{"formula": "amorphous multicomponent oxide with In, Ga and Zn cations in a mole ratio of 3:1:1", "case": "O atom (neighbours Ga at 1.88 Å (which has 4 O), Ga at 2.09 Å (5 O), In at 2.15 Å (5 O)), defect-free, melt-quenched sample 6, broadened by 1 eV, energy scale aligned to the experimental peak of ZnO", "xc": "r2SCAN with a full core hole", "remark": "not checked against measurements; a learned potential made the glass", "σ_peak (O K-edge absorption, 1st of 3 peaks) [Mb]": 1.14, "X-ray absorption cross-section σ at the 2nd of 3 O K-edge peaks [Mb]": 0.86, "O K-edge XAS peak height (absolute cross section, 3rd of 3 peaks) [Mb]": 0.43}
{"formula": "amorphous multicomponent oxide with In, Ga and Zn cations in a mole ratio of 1:2:1", "case": "O atom (neighbours Ga at 1.83 Å (which has 4 O), Zn at 1.90 Å (4 O), In at 2.13 Å (5 O)), defect-free, melt-quenched sample 6, broadened by 1 eV, energy scale aligned to the experimental peak of ZnO", "xc": "r2SCAN with half a core hole", "remark": "not checked against measurements; a learned potential made the glass", "maximum cross section σ_max of the sole O K-edge absorption peak [Mb]": 1.82}
{"formula": "low-density amorphous structure of InGaZnO4 at 4.75 grams per cubic centimetre", "case": "mean spectrum of 8 random O atoms, defect-free, melt-quenched sample 7, broadened by 1 eV, energy scale aligned to the experimental peak of ZnO", "xc": "r2SCAN with half a core hole", "remark": "not checked against measurements; a learned potential made the glass", "maximum cross section σ_max of the sole O K-edge absorption peak [Mb]": 1.00}
{"formula": "a-InZnO (In:Zn = 1:2)", "case": "O atom (of a hydroxyl; neighbours Zn at 2.07 Å (which has 5 O), Zn at 2.13 Å (4 O), In at 2.36 Å (6 O); H at 0.968 Å; 0.97 Å from the defect) at interstitial H (charge +1; as a hydroxyl; nearest metals Zn at 2.5 Å, Zn at 2.5 Å, Zn at 2.7 Å, Zn at 2.7 Å and In at 2.8 Å), 1 eV broadening applied, energy calibrant: measured ZnO peak", "xc": "r2SCAN with a full core hole", "remark": "not checked against measurements; a learned potential made the glass", "σ_peak (O K-edge absorption, 1st of 4 peaks) [Mb]": 0.96, "X-ray absorption cross-section σ at the 2nd of 4 O K-edge peaks [Mb]": 1.03, "O K-edge XAS peak height (absolute cross section, 3rd of 4 peaks) [Mb]": 0.81, "O K-edge NEXAFS peak height (absolute cross section, 4th of 4 peaks) [Mb]": 0.42}
{"formula": "amorphous In2O3 (a-In2O3)", "case": "O atom (neighbours In at 2.07 Å (which has 5 O), In at 2.14 Å (5 O), In at 2.16 Å (6 O)), defect-free, melt-quenched sample 7, broadened by 1 eV, energy scale aligned to the experimental peak of ZnO", "xc": "LAK with a full core hole on r2SCAN geometries", "remark": "not checked against measurements; a learned potential made the glass", "σ_peak (O K-edge absorption, 1st of 2 peaks) [Mb]": 1.15, "X-ray absorption cross-section σ at the 2nd of 2 O K-edge peaks [Mb]": 0.45}
{"formula": "amorphous In-Zn oxide (In:Zn = 1:1)", "case": "O atom (neighbours Zn at 1.92 Å (which has 4 O), In at 2.10 Å (5 O), In at 2.25 Å (7 O)), defect-free, quenched sample 7, 1 eV broadening, energy scale calibrated to ZnO's measured peak", "xc": "LAK with a full core hole on r2SCAN geometries", "remark": "not checked against measurements; a learned potential made the glass", "σ_peak (O K-edge absorption, 1st of 4 peaks) [Mb]": 0.98, "X-ray absorption cross-section σ at the 2nd of 4 O K-edge peaks [Mb]": 0.62, "O K-edge XAS peak height (absolute cross section, 3rd of 4 peaks) [Mb]": 0.59, "O K-edge NEXAFS peak height (absolute cross section, 4th of 4 peaks) [Mb]": 0.44}
{"formula": "a-InGaO (In:Ga = 2:1)", "case": "mean spectrum of 8 random O atoms, defect-free, melt-quenched sample 7, broadened by 1 eV, energy scale aligned to the experimental peak of ZnO", "xc": "LAK with a full core hole on r2SCAN geometries", "remark": "not checked against measurements; a learned potential made the glass", "σ_peak (O K-edge absorption, 1st of 2 peaks) [Mb]": 0.99, "X-ray absorption cross-section σ at the 2nd of 2 O K-edge peaks [Mb]": 0.68}
{"formula": "amorphous Ga-Zn oxide (Ga:Zn = 2:1)", "case": "O atom (neighbours Ga at 1.82 Å (which has 4 O), Ga at 1.97 Å (5 O), Ga at 2.11 Å (5 O), Ga at 2.24 Å (5 O)), defect-free, quenched sample 5, 1 eV broadening, energy scale calibrated to ZnO's measured peak", "xc": "LAK with a full core hole on r2SCAN geometries", "remark": "not checked against measurements; a learned potential made the glass", "σ_peak (O K-edge absorption, 1st of 3 peaks) [Mb]": 0.91, "X-ray absorption cross-section σ at the 2nd of 3 O K-edge peaks [Mb]": 1.01, "O K-edge XAS peak height (absolute cross section, 3rd of 3 peaks) [Mb]": 0.31}
{"formula": "amorphous In-Zn oxide (In:Zn = 1:5)", "case": "O atom (neighbours Zn at 1.89 Å (which has 4 O), Zn at 1.96 Å (4 O), Zn at 2.00 Å (5 O), Zn at 2.18 Å (5 O)), defect-free, quenched sample 4, 1 eV broadening, energy scale calibrated to ZnO's measured peak", "xc": "r2SCAN with a full core hole", "remark": "not checked against measurements; a learned potential made the glass", "σ_peak (O K-edge absorption, 1st of 3 peaks) [Mb]": 0.99, "X-ray absorption cross-section σ at the 2nd of 3 O K-edge peaks [Mb]": 0.95, "O K-edge XAS peak height (absolute cross section, 3rd of 3 peaks) [Mb]": 0.43}
{"formula": "amorphous In-Ga oxide (In:Ga = 1:5)", "case": "O atom (neighbours Ga at 1.77 Å (which has 4 O), Ga at 1.80 Å (4 O); 2.2 Å from the defect) at an O vacancy (charge +2; the missing O was bonded to 1 In and 2 Ga; nearest metals Ga at 2.0 Å, In at 2.4 Å, Ga at 2.5 Å, Ga at 3.4 Å and Ga at 3.7 Å), 1 eV broadening, energy scale calibrated to ZnO's measured peak", "xc": "LAK with a full core hole on r2SCAN geometries", "remark": "not checked against measurements; a learned potential made the glass; the structure isn't a minimum in HSE06; includes a lasting rearrangement of the glass", "σ_peak (O K-edge absorption, 1st of 3 peaks) [Mb]": 0.97, "X-ray absorption cross-section σ at the 2nd of 3 O K-edge peaks [Mb]": 0.79, "O K-edge XAS peak height (absolute cross section, 3rd of 3 peaks) [Mb]": 0.52}
{"formula": "a-InZnO (In:Zn = 1:3)", "case": "O atom (neighbours Zn at 1.95 Å (which has 4 O), Zn at 2.03 Å (5 O), Zn at 2.11 Å (4 O), In at 2.19 Å (5 O); 1.75 Å from the defect) at an O vacancy (charge +2; the missing O was bonded to 1 In and 2 Zn; nearest metals Zn at 2.2 Å, In at 2.2 Å, Zn at 2.2 Å, Zn at 2.5 Å and Zn at 2.8 Å), 1 eV broadening applied, energy calibrant: measured ZnO peak", "xc": "r2SCAN with half a core hole", "remark": "not checked against measurements; a learned potential made the glass", "σ_peak (O K-edge absorption, 1st of 4 peaks) [Mb]": 0.99, "X-ray absorption cross-section σ at the 2nd of 4 O K-edge peaks [Mb]": 0.98, "O K-edge XAS peak height (absolute cross section, 3rd of 4 peaks) [Mb]": 0.69, "O K-edge NEXAFS peak height (absolute cross section, 4th of 4 peaks) [Mb]": 0.50}
{"formula": "a-GaZnO (Ga:Zn = 1:5)", "case": "O atom (neighbours Zn at 1.96 Å (which has 4 O), Zn at 2.03 Å (4 O), Zn at 2.05 Å (4 O), Zn at 2.10 Å (4 O)), defect-free, melt-quenched sample 2, broadened by 1 eV, energy scale aligned to the experimental peak of ZnO", "xc": "r2SCAN with a full core hole", "remark": "not checked against measurements; a learned potential made the glass", "σ_peak (O K-edge absorption, 1st of 2 peaks) [Mb]": 1.12, "X-ray absorption cross-section σ at the 2nd of 2 O K-edge peaks [Mb]": 0.78}